* neutral He atom interacting with a neutral Xe atom in vacuum, lowest electronic state found, classical scattering by the repulsive part of the potential, by centre-of-mass energy: scalar-relativistic PBE0 (remark: the same calculation in r2SCAN missed its lab check on noble gases' repulsion below 80 eV) momentum-transfer cross section (at 100 eV) 2.05 Å², momentum-transfer cross section (at 300 eV) 1.00 Å², momentum-transfer cross section (at 1000 eV) 0.388 Å², momentum-transfer cross section (at 3000 eV) 0.144 Å²
* neutral Ne atom interacting with a neutral Bi atom in vacuum, lowest electronic state found, classical scattering by the repulsive part of the potential, by centre-of-mass energy: scalar-relativistic LDA (remark: not checked against measurements) momentum-transfer cross section (at 100 eV) 3.76 Å², momentum-transfer cross section (at 300 eV) 2.30 Å², momentum-transfer cross section (at 1000 eV) 1.17 Å², momentum-transfer cross section (at 3000 eV) 0.576 Å²
* neutral Zn atom interacting with a neutral Xe atom in vacuum, lowest electronic state found, classical scattering by the repulsive part of the potential, by centre-of-mass energy: scalar-relativistic ωB97M-V (remark: not checked against measurements) momentum-transfer cross section (at 100 eV) 4.66 Å², momentum-transfer cross section (at 300 eV) 2.91 Å², momentum-transfer cross section (at 1000 eV) 1.63 Å², momentum-transfer cross section (at 3000 eV) 0.856 Å²
* an isolated pair of neutral Fe and In atoms, lowest electronic state found, classical scattering by the repulsive part of the potential, by centre-of-mass energy: scalar-relativistic ωB97M-V (remark: not checked against measurements) momentum-transfer cross section (at 100 eV) 4.42 Å², momentum-transfer cross section (at 300 eV) 2.70 Å², momentum-transfer cross section (at 1000 eV) 1.44 Å², momentum-transfer cross section (at 3000 eV) 0.771 Å²
* neutral Li atom interacting with a neutral N atom in vacuum, lowest electronic state found, classical scattering by the repulsive part of the potential, by centre-of-mass energy: scalar-relativistic LDA (remark: not checked against measurements) momentum-transfer cross section (at 100 eV) 0.724 Å², momentum-transfer cross section (at 300 eV) 0.329 Å², momentum-transfer cross section (at 1000 eV) 0.112 Å², momentum-transfer cross section (at 3000 eV) 0.0306 Å²
* an isolated pair of neutral Pd and Re atoms, lowest electronic state found, classical scattering by the repulsive part of the potential, by centre-of-mass energy: scalar-relativistic MP2 (remark: not checked against measurements; less sure, as one determinant describes the pair poorly) momentum-transfer cross section (at 100 eV) 4.95 Å²
* neutral S atom interacting with a neutral Ar atom in vacuum, lowest electronic state found, classical scattering by the repulsive part of the potential, by centre-of-mass energy: scalar-relativistic CCSD(T) (remark: not checked against measurements) momentum-transfer cross section (at 100 eV) 3.36 Å², momentum-transfer cross section (at 300 eV) 1.93 Å², momentum-transfer cross section (at 1000 eV) 0.827 Å²
* neutral O atom interacting with a neutral S atom in vacuum, lowest electronic state found, classical scattering by the repulsive part of the potential, by centre-of-mass energy: scalar-relativistic MP2 (remark: not checked against measurements) momentum-transfer cross section (at 100 eV) 1.99 Å², momentum-transfer cross section (at 300 eV) 1.17 Å², momentum-transfer cross section (at 1000 eV) 0.483 Å², momentum-transfer cross section (at 3000 eV) 0.192 Å²
* neutral K atom interacting with a neutral Ga atom in vacuum, lowest electronic state found, classical scattering by the repulsive part of the potential, by centre-of-mass energy: scalar-relativistic Hartree-Fock (remark: not checked against measurements) momentum-transfer cross section (at 100 eV) 3.75 Å², momentum-transfer cross section (at 300 eV) 2.10 Å², momentum-transfer cross section (at 1000 eV) 1.05 Å², momentum-transfer cross section (at 3000 eV) 0.518 Å²
* an isolated pair of neutral K and Kr atoms, lowest electronic state found, classical scattering by the repulsive part of the potential, by centre-of-mass energy: scalar-relativistic CCSD(T) (remark: not checked against measurements) momentum-transfer cross section (at 100 eV) 4.58 Å², momentum-transfer cross section (at 300 eV) 2.55 Å², momentum-transfer cross section (at 1000 eV) 1.20 Å²
* an isolated pair of neutral I and Ir atoms, lowest electronic state found, classical scattering by the repulsive part of the potential, by centre-of-mass energy: scalar-relativistic ωB97M-V (remark: not checked against measurements) momentum-transfer cross section (at 100 eV) 5.73 Å², momentum-transfer cross section (at 300 eV) 3.82 Å², momentum-transfer cross section (at 1000 eV) 2.21 Å², momentum-transfer cross section (at 3000 eV) 1.24 Å²
* an isolated pair of neutral Co and Zr atoms, lowest electronic state found, classical scattering by the repulsive part of the potential, by centre-of-mass energy: scalar-relativistic CCSD(T) (remark: not checked against measurements; less sure, as one determinant describes the pair poorly) momentum-transfer cross section (at 100 eV) 3.55 Å², momentum-transfer cross section (at 300 eV) 2.32 Å², momentum-transfer cross section (at 1000 eV) 1.35 Å², momentum-transfer cross section (at 3000 eV) 0.711 Å²